formula & space group & theory & B$_{0}$ [GPa] \\
\hline
Y$_{2}$MgPtO$_{6}$ (yttrium magnesium platinum oxide) & R3 & r2SCAN & 129 \\